First-principles data

r²SCAN gives interstitial potassium atom at a 90° Shockley partial dislocation in Si [#227] (Burgers vector 1/6⟨112⟩, line along ⟨110⟩, glide plane (111), core structure: glide set, with the single-period reconstruction, one defect per 15.4 Å of line) a shortest interatomic distance to K at the core in charge state +1 of 2.76 Å, a Löwdin charge on K at the dislocation core in charge state +1 of 0.83 e, a separation between the most favourable binding site and the centre of the dislocation core in charge state +1 of 3.3 Å and a Voronoi excess volume, before segregation, of its most favourable core site at charge +1 of 1.2 %.